| compound | symmetry | system | theory | remark | result |
|---|---|---|---|---|---|
| VCuAl | I4mm | neutral v$_{V}$ center, cell size N$_{atoms}$ = 27 | OFR2 | - | electronic density of states near the Fermi level (within about 0.4 eV) 0.504 states/eV per atom |
| CaMg$_4$Au$_2$ | P4$_2$/mnm | - | v2-sregTM | - | electronic density of states near the Fermi level (within about 0.4 eV) 0.418 states/eV per atom |
| Cu3Au-type TaIr$_3$ | - | Sc$_{Ta}$ center, 1 out of 8 | DFT (PBEsol) | - | electronic density of states near the Fermi level (within about 0.4 eV) 0.474 states/eV per atom |
| Nb$_3$MoS$_7$Se | R3m | - | optB88-vdW | - | electronic density of states near the Fermi level (within about 0.4 eV) 0.563 states/eV per atom |
| WSn$_3$S$_5$Se$_3$ | Cm | neutral W$_{Sn}$ center (next to 5 S and 1 Se), cell size N$_{atoms}$ = 24 | DFT (PBEsol) | - | electronic density of states near the Fermi level (within about 0.4 eV) 0.302 states/eV per atom |
| Y$_5$Au$_2$Sb | I4/mcm | Ag$_{Au}$ center, 1 out of 8 | HSE06 hybrid DFT | - | electronic density of states near the Fermi level (within about 0.4 eV) 0.645 states/eV per atom |
| In$_2$GaAsSb$_2$ | F222 | - | HSE06 hybrid DFT | - | electronic density of states near the Fermi level (within about 0.4 eV) 0.328 states/eV per atom |
| Sr2Hg4In2BiSb | Cm | - | DFT (PBEsol) | - | electronic density of states near the Fermi level (within about 0.4 eV) 0.306 states/eV per atom; mixing energy relative to SrHg$_2$InBi and SrHg$_2$InSb in the C2/m structure 0.786 meV atom⁻¹ |
| ordered Zr$_{0.25}$Ti$_{0.75}$Zn$_2$ | P3m1 | neutral V$_{Ti}$ center (next to 4 Ti and 12 Zn), cell size N$_{atoms}$ = 36 | r2SCAN meta-GGA | - | electronic density of states near the Fermi level (within about 0.4 eV) 0.473 states/eV per atom; spin polarization near E$_F$ -2.86 %; total magnetization of the cell 13.97 μB; largest local spin magnetic moment μ$_{spin}$ 1.474 μB |
| BaGaSbF | P4/nmm | neutral N$_{i}$ center, cell size N$_{atoms}$ = 32 | r2SCAN+D3(BJ)-ATM | doubtful | electronic density of states near the Fermi level (within about 0.4 eV) 0.152 states/eV per atom |
| A15 Nb$_3$Au | - | substitutional vanadium impurity at the Nb site, 16.7% V substitution | r2SCAN meta-GGA | - | electronic density of states near the Fermi level (within about 0.4 eV) 0.981 states/eV per atom; spin polarization near E$_F$ 15.12 %; total magnetization of the cell 2.203 μB; largest local spin magnetic moment μ$_{spin}$ 1.571 μB |
| ScAu2Zn | Fm-3m | Y substituting for Sc, 1 in 8 | HSE06 hybrid DFT | - | electronic density of states near the Fermi level (within about 0.4 eV) 0.394 states/eV per atom |